First-principles data

According to r2SCAN+rVV10, the (0001) HfSe₂ surface (R-3m) (terminated by Se over Hf) has a cleavage energy of 17.8 meV/Å^2 and a direction-averaged surface stress (tensile positive) of 0.0 N/m.
According to r2SCAN+rVV10, the (0001) Pb₂Bi₂Te₅ surface (P-3m1) (terminated by Te over Pb) has a cleavage energy of 20.6 meV/Å^2 and a direction-averaged surface stress (tensile positive) of 0.4 N/m.
According to r2SCAN+rVV10, the (0 0 1) Pd(AsF₆)₂ surface (P-1) (terminated by F over F, F and As) has a cleavage energy of 15.5 meV/Å^2 and a direction-averaged surface stress (tensile positive) of 0.0 N/m.
At the r2SCAN+rVV10 level, the (0001) surface of Ge2As2Te5 (P-3m1) (ending in Te over As) shows a cleavage energy of 20.7 meV/Å^2 and a direction-averaged surface stress (tensile positive) of 0.3 N/m.
According to r2SCAN+rVV10, the (0001) Fe₂Ga₂S₅ surface (P6₃/mmc) (terminated by S over Ga) has a cleavage energy of 16.3 meV/Å^2 and a direction-averaged surface stress (tensile positive) of 0.1 N/m.
At the r2SCAN+rVV10 level, the (0001) Bi₆MnSe₁₀ surface (R-3m) (terminated by Se over Bi, Se, Bi, Se, Se, Bi and Se) shows a cleavage energy of 19.2 meV/Å^2 and a direction-averaged surface stress (tensile positive) of 0.2 N/m.
At the r2SCAN+rVV10 level, the (1 0 0) SnGeO₃ surface (P2₁/c) (terminated by O over Ge) shows a cleavage energy of 12.5 meV/Å^2 and a direction-averaged surface stress (tensile positive) of 0.0 N/m.
According to r2SCAN+rVV10, the (0 1 0) C₆H₆CdN₁₀O₂S surface (P-1) (terminated by H over a half layer of H and O) has a cleavage energy of 15.0 meV/Å^2 and a direction-averaged surface stress (tensile positive) of 0.1 N/m.
According to r2SCAN+rVV10, the (0001) surface of CdI2-type GeI2 (P-3m1) (ending in I over Ge) has a cleavage energy of 14.5 meV/Å^2 and a direction-averaged surface stress (tensile positive) of 0.0 N/m.
According to r2SCAN+rVV10, the (10-2) surface of Ge3F8 (P21/c) (ending in GeF over F) has a cleavage energy of 23.9 meV/Å^2 and a direction-averaged surface stress (tensile positive) of 0.3 N/m.
At the r2SCAN+rVV10 level, the (0 1 0) CH₃O₃PSn surface (P2₁/c) (terminated by H over H and C) shows a cleavage energy of 13.3 meV/Å^2 and a direction-averaged surface stress (tensile positive) of 0.0 N/m.
According to r2SCAN+rVV10, the (0001) surface of InSiTe3 (P-31m) (ending in 3 Te over Si) has a cleavage energy of 17.4 meV/Å^2 and a direction-averaged surface stress (tensile positive) of 0.0 N/m.